DFT results

According to r2SCAN, TiNb5NiPt (Pmm2) (+1.5% biaxial strain in the (100) plane, other dimensions held) has a density of states within about 0.2 eV of the Fermi level of 0.790 states/eV per atom, an energy relative to the unstrained cell of 10.70 meV/atom and a mean in-plane stress, positive in tension of 6.648 GPa.

At the PBEsol level, PdMn₂Zr₃ (P4/mmm, no. 123) (remark: doubtful: the average over energy may be far from the value at the Fermi level itself, and can even change the other way) shows a density of states within about 0.2 eV of the Fermi level of 0.573 states/eV per atom.

According to PBEsol, SnMg₇ (Fm-3m, no. 225) has a density of states within about 0.2 eV of the Fermi level of 0.389 states/eV per atom.

According to r2SCAN, Ga₂In₃AsSb₄ (R3m, no. 160) ((0001) biaxial strain, ε = +0.5%) has a density of states within about 0.2 eV of the Fermi level of 0.028 states/eV per atom, an energy relative to the unstrained cell of 0.474 meV/atom and a mean in-plane stress, positive in tension of 0.516 GPa.

According to LDA, AlFe₂V (Fm-3m, no. 225) ((001) biaxial strain, ε = +1%) has a density of states within about 0.2 eV of the Fermi level of 0.122 states/eV per atom, an energy relative to the unstrained cell of 3.516 meV/atom and a mean in-plane stress, positive in tension of 5.101 GPa.

At the LDA level, Au₄B (R-3m, no. 166) ((0001) biaxial strain, ε = -2.4%) shows a density of states within about 0.2 eV of the Fermi level of 0.364 states/eV per atom.

At the r2SCAN level, AgCo4 (I4/m) (+3% biaxial strain in the (001) plane, other dimensions held) shows a density of states within about 0.2 eV of the Fermi level of 0.818 states/eV per atom, a spin polarisation near the Fermi level of -69.44 % and a largest spin moment on one atom of 1.942 μB.

At the GAM level, VCaNO₂ (I4/mcm, no. 140) shows a density of states within about 0.2 eV of the Fermi level of 0.185 states/eV per atom.

At the WC level, Ni2In3 (P-3m1) shows a density of states within about 0.2 eV of the Fermi level of 0.340 states/eV per atom.

According to TM, Pb₃Fe₂Mn (Cmmm, no. 65) has a density of states within about 0.2 eV of the Fermi level of 0.814 states/eV per atom, a spin polarisation near the Fermi level of -47.78 % and a largest spin moment on one atom of 3.515 μB.

According to r2SCAN, RhCo (P-3m1, no. 164) has a density of states within about 0.2 eV of the Fermi level of 1.135 states/eV per atom, a mean Fermi velocity of 3.323 10⁵ m/s, a spin polarisation near the Fermi level of -20.90 % and a largest spin moment on one atom of 2.014 μB.

According to BEEF-vdW, Rh₂V₅Ta (P-4m2, no. 115) ((001) biaxial strain, ε = +2%) (remark: doubtful: the average over energy may be far from the value at the Fermi level itself, and can even change the other way) has a density of states within about 0.2 eV of the Fermi level of 0.893 states/eV per atom.